formula  case  functional  remark  isotropic component of the ⁶⁹Ga hyperfine coupling tensor [MHz]  ⁶⁹Ga principal hyperfine coupling (smallest in magnitude) [MHz]  ⁶⁹Ga hyperfine tensor eigenvalue of second-largest magnitude [MHz]  ⁶⁹Ga hyperfine coupling Azz (largest-magnitude principal value) [MHz]
amorphous Ga-Zn oxide (Ga:Zn = 5:1)  Ga atom (neighbours O at 1.86, 1.86, 1.88 and 1.89 Å; nearest metal Ga at 3.09 Å; 4.24 Å from the defect) at an O vacancy (charge +1; the missing O was bonded to 2 Ga and 2 Zn; nearest metals Ga at 1.8 Å, Zn at 2.0 Å, Zn at 2.2 Å, Ga at 2.3 Å and Ga at 3.2 Å)  HSE06 on r2SCAN geometries  not checked against measurements; a learned potential made the glass; this method's Ga and In couplings were 30 to 70% too small in two measured radicals; the isotropic part lacks core polarization; this form is never the stable one in HSE06  72.9  70.7  71.0  76.8
amorphous Ga-Zn oxide (Ga:Zn = 1:1)  Ga atom (neighbours O at 1.83, 1.85, 1.89 and 1.92 Å; nearest metal Zn at 2.93 Å; 4.14 Å from the defect) at an O vacancy (charge +1; the missing O was bonded to 1 Ga and 2 Zn; nearest metals Zn at 1.7 Å, Ga at 1.9 Å, Zn at 2.1 Å, Ga at 3.1 Å and Ga at 3.4 Å)  r²SCAN  not checked against measurements; a learned potential made the glass; this method's Ga and In couplings were 30 to 70% too small in two measured radicals; the isotropic part lacks core polarization; this form is never the stable one in HSE06  52.4  50.1  50.3  56.9
amorphous InGaZnO4  Ga atom (neighbours O at 1.83, 1.86, 1.87 and 2.16 Å; nearest metal Zn at 2.70 Å; 1.83 Å from the defect) at an O vacancy (charge +1; the missing O was bonded to 1 Ga and 2 Zn; nearest metals Zn at 1.8 Å, Ga at 1.8 Å, Zn at 2.3 Å, Zn at 2.6 Å and Zn at 3.2 Å)  HSE06 on r2SCAN geometries  not checked against measurements; a learned potential made the glass; it may ionize in a larger cell; this method's Ga and In couplings were 30 to 70% too small in two measured radicals; the isotropic part lacks core polarization; this form is never the stable one in HSE06  798  760  762  871
amorphous indium gallium oxide with an atomic In:Ga ratio of 1:1  Ga atom (neighbours O at 1.82, 1.84, 1.86 and 2.19 Å; nearest metal Ga at 2.90 Å; 2.09 Å from the defect) at an O vacancy (charge +1; the missing O was bonded to 3 Ga; nearest metals Ga at 1.9 Å, Ga at 2.1 Å, Ga at 2.3 Å, Ga at 3.3 Å and In at 3.4 Å)  HSE06 on r2SCAN geometries  not checked against measurements; a learned potential made the glass; the structure isn't a minimum in HSE06; it may ionize in a larger cell; this method's Ga and In couplings were 30 to 70% too small in two measured radicals; the isotropic part lacks core polarization; this form is never the stable one in HSE06  279  264  265  309
amorphous In-Ga-Zn oxide (In:Ga:Zn = 1:3:6)  Ga atom (neighbours O at 1.86, 1.87 and 1.93 Å; nearest metal Zn at 3.03 Å; 1.75 Å from the defect) with the most spin in its sphere at an O vacancy (charge +1; the missing O was bonded to 2 Ga and 1 Zn; nearest metals Ga at 1.7 Å, Zn at 2.6 Å, Zn at 3.1 Å, Ga at 3.2 Å and Zn at 3.5 Å)  LAK on r2SCAN geometries  not checked against measurements; a learned potential made the glass; the isotropic part lacks core polarization; this form is never the stable one in HSE06  3420  3340  3341  3580
amorphous gallium zinc oxide with an atomic Ga:Zn ratio of 1:5  Ga atom (neighbours O at 1.85, 1.86 and 1.87 Å; nearest metal Zn at 3.05 Å; 1.67 Å from the defect) with the most spin in its sphere at an O vacancy (charge +1; the missing O was bonded to 1 Ga and 2 Zn; nearest metals Ga at 1.7 Å, Zn at 1.9 Å, Zn at 2.0 Å, Ga at 3.1 Å and Zn at 3.2 Å)  r²SCAN  not checked against measurements; a learned potential made the glass; this method's Ga and In couplings were 30 to 70% too small in two measured radicals; the isotropic part lacks core polarization; this form is never the stable one in HSE06  1369  1307  1308  1491
amorphous Ga2O3  Ga atom (neighbours O at 1.81, 1.87, 1.97 and 2.17 Å; nearest metal Ga at 2.98 Å; 1.86 Å from the defect) at an O vacancy (charge +1; the missing O was bonded to 3 Ga; nearest metals Ga at 1.7 Å, Ga at 1.9 Å, Ga at 2.5 Å, Ga at 3.0 Å and Ga at 3.5 Å)  r²SCAN  not checked against measurements; a learned potential made the glass; this method's Ga and In couplings were 30 to 70% too small in two measured radicals; the isotropic part lacks core polarization; this form is never the stable one in HSE06  635  591  595  721
amorphous In-Ga-Zn-O (In:Ga:Zn = 1:3:2)  Ga atom (neighbours O at 1.79, 1.79 and 1.83 Å; nearest metal In at 2.90 Å; 2.42 Å from the defect) at an O vacancy (charge +1; the missing O was bonded to 2 Ga and 1 Zn; nearest metals Zn at 2.0 Å, Ga at 2.3 Å, Ga at 2.4 Å, Ga at 3.0 Å and In at 3.4 Å)  r²SCAN  not checked against measurements; a learned potential made the glass; this method's Ga and In couplings were 30 to 70% too small in two measured radicals; the isotropic part lacks core polarization; this form is never the stable one in HSE06  774  725  731  865
amorphous indium gallium oxide with an atomic In:Ga ratio of 1:5  Ga atom (neighbours O at 1.76, 1.83, 1.85 and 1.90 Å; nearest metal Ga at 2.97 Å; 4.24 Å from the defect) at an O vacancy (charge +1; the missing O was bonded to 1 In and 2 Ga; nearest metals Ga at 2.1 Å, In at 2.1 Å, Ga at 2.6 Å, Ga at 2.9 Å and Ga at 3.4 Å)  LAK on r2SCAN geometries  not checked against measurements; a learned potential made the glass; it may ionize in a larger cell; the isotropic part lacks core polarization; this form is never the stable one in HSE06  149  144  144  160
amorphous Ga-Zn oxide (Ga:Zn = 2:1)  Ga atom (neighbours O at 1.84, 1.89 and 1.89 Å; nearest metal Ga at 3.03 Å; 1.77 Å from the defect) with the most spin in its sphere at an O vacancy (charge +1; the missing O was bonded to 3 Ga; nearest metals Ga at 1.8 Å, Ga at 1.8 Å, Ga at 2.6 Å, Ga at 3.5 Å and Ga at 3.5 Å)  HSE06 on r2SCAN geometries  not checked against measurements; a learned potential made the glass; this method's Ga and In couplings were 30 to 70% too small in two measured radicals; the isotropic part lacks core polarization; this form is never the stable one in HSE06  2442  2369  2371  2586
amorphous In-Ga-Zn-O (In:Ga:Zn = 1:2:1)  Ga atom (neighbours O at 1.83, 1.83, 1.84 and 1.86 Å; nearest metal Zn at 3.09 Å; 4.48 Å from the defect) at an O vacancy (charge +1; the missing O was bonded to 3 Ga; nearest metals Ga at 1.8 Å, Ga at 1.8 Å, Ga at 2.4 Å, Ga at 3.3 Å and Zn at 3.4 Å)  HSE06 on r2SCAN geometries  not checked against measurements; a learned potential made the glass; this method's Ga and In couplings were 30 to 70% too small in two measured radicals; the isotropic part lacks core polarization; this form is never the stable one in HSE06  19.7  18.4  18.5  22.2